DFT results

MoO2Br2 (molybdenum dioxydibromide), 2D slab, -0.5% in-plane biaxial strain / DFT-PBE / IP: 6.93 eV
MoSe2 (molybdenum(IV) selenide), 2D slab, at the lattice parameters of MoS2 / DFT-PBE / IP: 5.27 eV